Simulation summary

According to rev-vdW-DF2, the band of the torsion of OH bonded to Hf (one mode per cell) at the reacting site before the step O-H* + O-Hf(OH)3* → (O)2Hf(OH)2* + H2O (earlier: HfCl4 binds at O-H and loses Cl as HCl, then H2O replaces the grafted group's Cl with OH, releasing HCl (three times)) on amorphous SiO2 with 4.1 OH/nm² (lateral cell size 1.5 nm²) (remark: not checked against measurements; one small patch, and a learned potential made the glass; less sure, as it couples to atoms that were held) has an infrared intensity I⊥ (per cell, field perpendicular to the surface plane) of 0.9 km/mol.

At the r2SCAN+rVV10 level, the band of the bend of NH bonded to two Si (the highest in wavenumber of 3 such; one mode per cell) at the reacting site after the step N-H* + B2H6 → N-B2H5* + H2 on β-Si3N4(0001) with 6.0 NH2 and 6.0 NH per nm² (1.5 nm² cell) (remark: not checked against measurements; the product may have lower forms) shows an infrared intensity I⊥ (per cell, field perpendicular to the surface plane) of 12 km/mol.

At the r2SCAN+rVV10 level, the band of the Si-C stretch of CH2 bonded to C and Si (one mode per cell) at the reacting site after the step Si-H* + Si(nPr)Cl3 → Si-Si(nPr)Cl2* + HCl on dimerized Si(100) slab (2×1 reconstruction, one terminal H per dimer atom) (lateral cell size 1.2 nm²) (remark: not checked against measurements; the product may have lower forms) shows an infrared intensity I⊥ (per cell, field perpendicular to the surface plane) of 7.4 km/mol.